compound  symmetry  method  calculated absorption onset energy minus bandgap [eV]  photon energy hν at the 10 per micron onset of direct absorption [eV]  α_dir(589 nm) [per μm]  maximum theoretical PV efficiency for a 0.5-micrometer-thick absorber (direct absorption only) [%]
monoclinic In2ZrSe3  P21/m  r2SCAN+rVV10 shifted to the HSE06 gap  0.15  1.70  46  7.3
As2S3  C2/m  r2SCAN+rVV10 shifted to the HSE06 gap  0.20  2.06  11  25.8
TlLaTeS  R-3m  r2SCAN+rVV10 shifted to the HSE06 gap  0.52  2.52  0.32  13.8
SrCaTe2  P4/mmm  r2SCAN+rVV10 shifted to the HSE06 gap  0.82  3.38  0.00  2.6